Formula, Symmetry, Functional, Remark, Formation energy from the elements [eV/atom], experiment
Tl2AgRhH6, P-3m1, PET-OMAD-S (machine-learned potential), -, 0.0, -
Zn2CaCs2Se3S, "Cm, No. 8", HSE, -, -1.3, -
CuNa2CsO2, "I4/mmm, No. 139", AM05, -, -1.1, -
CuSiAsTe, "R3m, No. 160", PET-OMAD-S (machine-learned potential), -, 0.0, -
tetragonal SiS2, I-42d, GGA-PBEsol, -, -0.7, "SiS2 (Ibam): formation enthalpy = -250.6 kJ/mol, or -0.8658 eV/atom (298 K)"
Na3KSiCN4, "Cm, No. 8", DFT-LDA, doubtful: it includes the strain energy of another functional's geometry, -0.4, -
ordered BaGaAlSe3.5S0.5, "Cm, No. 8", GGA-PBEsol, -, -1.2, -
Zn2SiO4, "I-42d, No. 122", r²SCAN, -, -2.2, "Zn2SiO4 (willemite, R-3): formation enthalpy = -379.8 kcal/mol (298 K)"
ZrGeO4, "I-4m2, No. 119", GGA-PBEsol, -, -2.5, -
HfAgRbF6, "P312, No. 149", DFT-LDA, -, -3.2, -
SnPd2La2As, "P-6m2, No. 187", vdW-DF3-opt2, doubtful: it includes the strain energy of another functional's geometry, -1.0, -
SnCdMgS3, "P3m1, No. 156", DFT-LDA, -, -0.8, -
1T-Sc2CCl2, P-3m1, r2SCAN+D3(BJ), -, -1.9, -
BaGa2O4, Fd-3m, GGA-PBEsol, -, -2.0, -
ordered HgSe0.75Te0.25, "R3m, No. 160", optB88-vdW, -, -0.1, -
Na3Fr2ICl4, "Cm, No. 8", PET-MAD-S 1.6 (machine-learned potential), -, -2.0, -
Nb2W3Ta, "Cmm2, No. 35", r2SCAN+SOC, -, 0.0, -
ordered Ga0.8Al0.2As0.4Sb0.6, "Cm, No. 8", r²SCAN, -, -0.3, -
PdRb2F2IBr, "Pm, No. 6", r²SCAN, -, -1.8, -
TiSe, Pnma, optB86b-vdW, -, -1.2, "TiSe (phase not stated): formation enthalpy = -222 kJ/mol (298.15 K, provisional value, uncertainty 42 kJ/mol, phase homogeneity range uncertain, calorimetry)"
NiPt2Mo, "P4/mmm, No. 123", AM05, doubtful: it includes the strain energy of another functional's geometry, -0.2, -
W2VS4, "C2/m, No. 12", HSE, -, -0.9, -
MgZn3S4, P3m1, vdW-DF-cx, -, -1.1, -
GaIn2PSb2, "P-4m2, No. 115", AM05, -, -0.1, -
YLaCd, "Cmcm, No. 63", HSE, doubtful: it includes the strain energy of another functional's geometry, -0.3, -
Sr2AgAuAsPO8, Amm2, r²SCAN, -, -2.0, -
Cd2RaSb2, "P-3m1, No. 164", SCAN, -, -0.6, -
AuPt, "P4/nmm, No. 129", MS2, -, 0.0, -
Co3AgC, Pm-3m, GGA-PBEsol, -, 0.2, -
Ag3LiCs2F6, "C2, No. 5", DFT-LDA, -, -2.2, -
Ga3InNAs3, Pmm2, r²SCAN, -, -0.2, -
ordered Mg0.25Hg0.25Zn0.5O, "P3m1, No. 156", r²SCAN, -, -1.6, -